BEEF-vdW on rev-vdW-DF2 geometries predicts that an ordered monolayer of the aminosilane C16H21NSi (O-H* + R-SiMe2(NMe2) → O-SiMe2R* + HNMe2, R = biphenyl-4-yl) on OH-covered (0001) face of α-Al2O3 bearing 15.3 bridging OH groups per square nanometre (remark: not checked against measurements; a small difference, which magnifies errors) has a reaction energy per additional molecule as coverage goes from 2.04 to 2.56 nm⁻² (negative if favourable) of 1.1 eV.
ωB97M-V//r²SCAN+rVV10 gives an inhibitor layer of bis(dimethylamino)dimethylsilane (bound by SiMe2(NMe2)2 + H* → SiC4H12N* + C2H7N) on a-HfO2 with a surface OH coverage of 6.7 per nm² (1.19 nm² cell) (remark: r2SCAN+rVV10 missed its lab check on layers' densities and losses; one patch of a glass that a learned potential made; sensitive to the site; the full layer is bonded otherwise than a lone molecule) a ΔE_rxn per added molecule, 0.8 → 1.7 nm⁻² of -1.30 eV and a ΔE_rxn per added molecule, 1.7 → 2.5 nm⁻² of -0.85 eV.
r²SCAN+rVV10 on rev-vdW-DF2 geometries predicts that an ordered monolayer of the thiol C8H18S (R-SH → RS* + ½ H2, R = octyl) on clean Au(111) (remark: not checked against measurements; without the metal adatoms that real thiolates bind; without the herringbone reconstruction; a small difference, which magnifies errors) has a reaction energy per additional molecule as coverage goes from 3.92 to 4.58 nm⁻² (negative if favourable) of -1.3 eV and a reaction energy per additional molecule as coverage goes from 4.58 to 5.49 nm⁻² (negative if favourable) of -0.4 eV.
BEEF-vdW on rev-vdW-DF2 geometries predicts that an ordered monolayer of the carboxylic acid C5H10O2 (R-COOH → RCOO* + H*, R = butyl, H* on a surface anion) on clean monoclinic WO3(001) (remark: not checked against measurements; a small difference, which magnifies errors; at one density or more, protons moved, so the layer isn't quite the equation's product) has a reaction energy per additional molecule as coverage goes from 1.84 to 3.69 nm⁻² (negative if favourable) of -1.0 eV.
rev-vdW-DF2//r²SCAN+rVV10 predicts that an inhibitor layer of butanethiol (bound by BuSH + OH* → C4H9S* + H2O) on hexagonal La2O3(0001) surface with a hydroxyl density of 10.0 OH/nm² (1.20 nm² cell) (remark: r2SCAN+rVV10 missed its lab check on layers' densities and losses; the slab has a lower form) has a ΔE_rxn per added molecule, 5 → 5.8 nm⁻² of 0.17 eV and a ΔE_rxn per added molecule, 5.8 → 6.7 nm⁻² of 1.28 eV.
rev-vdW-DF2//r²SCAN+rVV10 predicts that an inhibitor layer of butyltrihydroxysilane (bound by Si(nBu)(OH)3 → SiC4H11O3* + ½ H2) on bare TiN(100) (1.78 nm² cell) (remark: r2SCAN+rVV10 missed its lab check on layers' densities and losses; its electronic state is in doubt) has a ΔE_rxn per added molecule, 3.9 → 4.5 nm⁻² of -3.04 eV, a ΔE_rxn per added molecule, 4.5 → 5 nm⁻² of -2.60 eV and a ΔE_rxn per added molecule, 5 → 5.6 nm⁻² of -2.69 eV.
r²SCAN+rVV10 on rev-vdW-DF2 geometries gives an ordered monolayer of the thiol C8H18S (R-SH → RS* + H*, R = octyl, H* on a surface anion) on clean monoclinic ZrO2(-111) (remark: not checked against measurements; a small difference, which magnifies errors; at one density or more, protons moved, so the layer isn't quite the equation's product) a reaction energy per additional molecule as coverage goes from 2.25 to 4.51 nm⁻² (negative if favourable) of -1.3 eV.
optB88-vdW//r²SCAN+rVV10 predicts that an inhibitor layer of benzotriazole (bound by benzotriazole → C6H4N3* + ½ H2) on clean Cu(111) (1.48 nm² cell) (remark: r2SCAN+rVV10 missed its lab check on layers' densities and losses) has a ΔE_rxn per added molecule, 0 → 0.7 nm⁻² of -0.81 eV, a ΔE_rxn per added molecule, 0.7 → 1.3 nm⁻² of -1.06 eV, a ΔE_rxn per added molecule, 1.3 → 2 nm⁻² of -1.14 eV, a ΔE_rxn per added molecule, 2 → 2.7 nm⁻² of -1.17 eV, a ΔE_rxn per added molecule, 2.7 → 3.4 nm⁻² of -1.26 eV and a ΔE_rxn per added molecule, 3.4 → 4 nm⁻² of -1.35 eV.
BEEF-vdW on rev-vdW-DF2 geometries predicts that an ordered monolayer of the thiol C8H18S (R-SH → RS* + ½ H2, R = octyl) on bare W(110) (remark: not checked against measurements; a small difference, which magnifies errors) has a reaction energy per additional molecule as coverage goes from 3.54 to 4.04 nm⁻² (negative if favourable) of -2.4 eV and a reaction energy per additional molecule as coverage goes from 4.04 to 4.72 nm⁻² (negative if favourable) of -2.2 eV.
r²SCAN+rVV10 predicts that an inhibitor layer of ethanol (bound by EtOH → C2H5O* + H*, opening a bond of the surface) on Si(100)-(2×1), with one H on each dimer atom (1.18 nm² cell) (remark: this method missed its lab check on layers' densities and losses; this layer may not form) has a ΔE_rxn per added molecule, 0 → 0.8 nm⁻² of -0.96 eV, a ΔE_rxn per added molecule, 0.8 → 1.7 nm⁻² of -1.10 eV, a ΔE_rxn per added molecule, 1.7 → 2.5 nm⁻² of -0.52 eV and a ΔE_rxn per added molecule, 2.5 → 3.4 nm⁻² of -0.58 eV.
r²SCAN+rVV10 predicts that an inhibitor layer of 1-hexene (bound by BuCHCH2 + H* → C6H13*) on a-SiO2 with a surface OH coverage of 4.1 per nm² (1.45 nm² cell) (remark: this method missed its lab check on layers' densities and losses; one patch of a glass that a learned potential made; the slab has a lower form; this layer may not form) has a ΔE_rxn per added molecule, 0 → 0.7 nm⁻² of -1.29 eV, a ΔE_rxn per added molecule, 0.7 → 1.4 nm⁻² of -1.12 eV, a ΔE_rxn per added molecule, 1.4 → 2.1 nm⁻² of -1.15 eV, a ΔE_rxn per added molecule, 2.1 → 2.8 nm⁻² of -0.99 eV, a ΔE_rxn per added molecule, 2.8 → 3.4 nm⁻² of -0.83 eV and a ΔE_rxn per added molecule, 3.4 → 4.1 nm⁻² of -0.05 eV.
rev-vdW-DF2//r²SCAN+rVV10 gives an inhibitor layer of ethanol (bound by EtOH + OH* → C2H5O* + H2O) on Cu2O(100) model of the Cu native oxide, with 5.6 bridging OH sites per nm² (1.43 nm² cell) (remark: r2SCAN+rVV10 missed its lab check on layers' densities and losses) a ΔE_rxn per added molecule, 4.2 → 4.9 nm⁻² of -0.13 eV and a ΔE_rxn per added molecule, 4.9 → 5.6 nm⁻² of -0.16 eV.
optB88-vdW//r²SCAN+rVV10 predicts that an inhibitor layer of imidazole (bound by imidazole → C3H3N2* + H*, opening a bond of the surface) on amorphous Si3N4 with 4.3 NH2 and 4.3 NH per nm² (1.16 nm² cell) (remark: r2SCAN+rVV10 missed its lab check on layers' densities and losses; one patch of a glass that a learned potential made; sensitive to the site; the slab has a lower form; this layer may not form) has a ΔE_rxn per added molecule, 0 → 0.9 nm⁻² of -1.32 eV.
BEEF-vdW on rev-vdW-DF2 geometries predicts that an ordered monolayer of the thiol C10H5F17S (R-SH → RS* + H*, R = 1H,1H,2H,2H-perfluorodecyl, H* on a surface anion) on bare wurtzite ZnO(10-10) (remark: not checked against measurements; a small difference, which magnifies errors) has a reaction energy per additional molecule as coverage goes from 1.99 to 2.39 nm⁻² (negative if favourable) of -2.5 eV and a reaction energy per additional molecule as coverage goes from 2.39 to 2.98 nm⁻² (negative if favourable) of -2.7 eV.
rev-vdW-DF2 predicts that an ordered monolayer of the alcohol C4H10O (R-OH → RO* + ½ H2, R = butyl) on clean Co(0001) (remark: not checked against measurements; a small difference, which magnifies errors) has a reaction energy per additional molecule as coverage goes from 3.81 to 4.76 nm⁻² (negative if favourable) of -0.6 eV and a reaction energy per additional molecule as coverage goes from 4.76 to 5.44 nm⁻² (negative if favourable) of -0.4 eV.
rev-vdW-DF2//r²SCAN+rVV10 predicts that an inhibitor layer of bis(dimethylamino)dimethylsilane (bound by SiMe2(NMe2)2 → SiC6H17N2* + ½ H2) on bare Mo(110) (1.54 nm² cell) (remark: r2SCAN+rVV10 missed its lab check on layers' densities and losses; its electronic state is in doubt; the full layer is bonded otherwise than a lone molecule) has a ΔE_rxn per added molecule, 2 → 2.6 nm⁻² of 0.91 eV.
rev-vdW-DF2//r²SCAN+rVV10 gives an inhibitor layer of chlorotrimethylsilane (bound by SiMe3Cl → SiC3H8Cl* + ½ H2) on clean Ru(0001) (1.57 nm² cell) (remark: r2SCAN+rVV10 missed its lab check on layers' densities and losses) a ΔE_rxn per added molecule, 0 → 0.6 nm⁻² of -0.69 eV.
rev-vdW-DF2 predicts that an ordered monolayer of the thiol C6H6S (R-SH → RS* + ½ H2, R = phenyl) on clean Ta(110) (remark: not checked against measurements; a small difference, which magnifies errors) has a reaction energy per additional molecule as coverage goes from 4.35 to 5.21 nm⁻² (negative if favourable) of -2.0 eV.
rev-vdW-DF2//r²SCAN+rVV10 predicts that an inhibitor layer of butanethiol (bound by BuSH + OH* → C4H9S* + H2O) on a-InGaZnO4 with a surface OH coverage of 6.9 per nm² (1.16 nm² cell) (remark: r2SCAN+rVV10 missed its lab check on layers' densities and losses; one patch of a glass that a learned potential made; the slab has a lower form) has a ΔE_rxn per added molecule, 5.2 → 6 nm⁻² of 0.26 eV.